Calculated properties

PBEsol+D3 predicts that MgS in P63mc has an average electron effective mass of 0.25 m₀. PBE predicts that monoclinic Si₂GeO₆ in C2 (-0.75% strain applied along the [100] axis) has an average electron effective mass of 0.54 m₀.